Simulation summary

## rutile SnO2
HSE06 hybrid DFT results
calculated band gap: 2.82 eV
lab value: band gap = 3.7 eV (rutile)

## Li6MgTe4 in P-4m2, (102) surface
r2SCAN meta-GGA results
surface energy: 0.30 J/m²

## Sr8Sn8HF31 in P1
HSE06 hybrid DFT results
calculated band gap with spin-orbit coupling: 4.51 eV

## AgBiO2 in R-3m, (01-12) surface
r²SCAN+rVV10 results
surface energy: 0.08 J/m²

## ZrTa2C2 in R-3m, (0001) surface
r2SCAN meta-GGA results
work function: 4.96 eV

## 3C-SiC
DD-r²SCANH results
excess of the least direct gap over the band gap by DD-r2SCANH: 3.50 eV

## Zr3TiC2N2 in R-3m
r2SCAN meta-GGA results
formation energy: -1.47 eV per atom

## HgZn3Te4 in Pmn21
the study of doping limits (r²SCAN+rVV10, against HSE06's band edges) results
p-type doping limit above the valence-band top: -0.59 eV
n-type doping limit below the conduction-band bottom: 0.48 eV

## Fe2Co3 in I4/mmm, (110) surface
r2SCAN meta-GGA results
work function: 4.89 eV

## CdAs2O6 in P-31m
r²SCAN+rVV10 results
electrons' distance to the next band at their edge: 2.94 eV
holes' least distance to the next band, among the states near their edge: 0.00 eV
hole mass in the lightest direction: 1.50 mₑ
hole mass in the heaviest direction: 1.79 mₑ
distance from the holes' edge to the other spin's: 0.00 eV
holes' distance to the next band at their edge: 0.18 eV

## Sc2InN in P63/mmc, He_i
r2SCAN meta-GGA results
binding energy of one added He atom: -2.05 eV
volume that one added He atom takes up: 5.2 Å³
change of the cell's net moment with one He atom added: 0.00 μB

## RbGd2AlTa2O10 in P21/c
HSE06 hybrid DFT results
calculated least direct gap: 4.98 eV